First-principles data

Zr3WN6 (Cmc21) by DFT-r2SCAN => bulk modulus 188 GPa
HfTeSe4 (Cmc21) by r²SCAN+D4 => bulk modulus 26 GPa
BaAuGa (P213) by DFT-r2SCAN => bulk modulus 52 GPa
Zn2SiSe4 (I-4, no. 82) by DFT-r2SCAN => bulk modulus 46 GPa
titanium thallium oxide (Ti6Tl2O) (I4/mmm, no. 139) by DFT-r2SCAN => bulk modulus 126 GPa
LiIr2Zn4 (I4/mmm) by DFT-r2SCAN => bulk modulus 142 GPa
Cr3Ni (Cmmm) by DFT-r2SCAN => bulk modulus 128 GPa
CuZn3 (P3m1) by DFT-r2SCAN => bulk modulus 112 GPa
Zn2SiTe4 (I-4) by DFT-r2SCAN => bulk modulus 37 GPa
barium platinum germanide (BaPtGe3) (I4mm, no. 107) by DFT-r2SCAN => bulk modulus 84 GPa
chalcopyrite AgInS2 by r²SCAN+rVV10 => bulk modulus 62 GPa; vs observed: bulk modulus 54.1 GPa (chalcopyrite)
Ba2InOsO6 (Fm-3m) by DFT-r2SCAN => bulk modulus 161 GPa
Rb2HgSe2 (Ibam) by r²SCAN+rVV10 => bulk modulus 22 GPa
intermetallic La2Pd15Ag2 (R-3m, no. 166) by DFT-r2SCAN => bulk modulus 145 GPa
titanium vanadium carbide (Ti2V2C3) (R-3m, no. 166) by r²SCAN+rVV10 => bulk modulus 246 GPa
strontium lead arsenide (Sr4PbAs4) (P-43n, no. 218) by r²SCAN+rVV10 => bulk modulus 44 GPa
Cu3Si (P63/mmc) by DFT-PBEsol => bulk modulus 168 GPa
Gd2NCl3 (P-1) by DFT-r2SCAN => bulk modulus 36 GPa
intermetallic HoNiIr (Imma, no. 74) by DFT-r2SCAN => bulk modulus 178 GPa
niobium aluminum boride (Nb2AlB6) (P6/mmm, no. 191) by r²SCAN+rVV10 => bulk modulus 249 GPa
zinc-blende GaBi (F-43m) by DFT-r2SCAN => bulk modulus 43 GPa
PdAsS (P2_13, no. 198) by r²SCAN+rVV10 => bulk modulus 116 GPa
Ca6Co6IBr2 (P-6m2, no. 187) by DFT-r2SCAN => bulk modulus 51 GPa
AgInSnSe4 (I-4) by DFT-r2SCAN => bulk modulus 28 GPa